bare (111) face of copper, reaction Mo(PhEt)2 → Mo(PhEt)* + PhEt* (Mo(PhEt)2 = bis(ethylbenzene)molybdenum), A = 1.48 nm² per cell / r²SCAN+rVV10 (remark: the saddle covers only part of the step) / Mo-C distance at the transition state (a bond that the reaction breaks, shortest of 6) 2.24 Å / Mo-C distance at the transition state (a bond that the reaction breaks, longest of 6) 3.05 Å / lower bound on the transition state's imaginary frequency 106 cm-1 / zero-point correction to the transition-state energy (relative to the separated reactants) -0.10 eV